DFT results

When an O atom (neighbours Ga at 1.88 Å (which has 4 O), In at 2.22 Å (6 O), In at 2.28 Å (5 O), In at 2.31 Å (6 O)) in melt-quenched amorphous InGaZnO₄ (quench rate 3 K/ps) (defect-free, melt-quenched sample 2, broadened by 1 eV, energy scale aligned to the experimental peak of ZnO) is calculated with r²SCAN with half a core hole (remark: such values missed their lab check; a learned potential made the glass), the onset of the O K-edge absorption (where the cross-section reaches 0.25 Mb) is 532.11 eV, the centroid of the O K-edge absorption (over 528 to 548 eV) is 538.59 eV, the peak energy of the O K-edge absorption (1st of 2 peaks) is 533.9 eV and the peak energy of the O K-edge absorption (2nd of 2 peaks) is 539.1 eV.